Calculated properties

formula & system & functional & remark & result \\
\hline
pristine copper (111) substrate & surface Cu atom (bonded to 9 Cu, and to C of the adsorbate; level with the adsorbate-free surface's top heavy atom) beside intact adsorbed HCHO, adsorption density 1.14 nm⁻² & r2SCAN+rVV10 & - & minimum Cu–Cu bond length 2.45 Å; maximum Cu–Cu bond length 2.65 Å; Cu–C bond length to the adsorbate 2.04 Å \\
adsorbate-free Si(100) with buckled Si-Si dimers in a p(2×2) arrangement & Mo atom (bonded to 6 C) of intact adsorbed Mo(CO)6, adsorption density 0.85 nm⁻² & r2SCAN ΔSCF on r2SCAN+rVV10 geometries & its lab check passed, but had no case like this; its calibration, in a metal, may not carry over; at best metastable, as a reacted form is lower; less sure for a transition metal in a compound & BE(Mo 3d5/2) relative to E$_{vac}$ of the surface prior to adsorption (single-line experimental calibration) 233.50 eV \\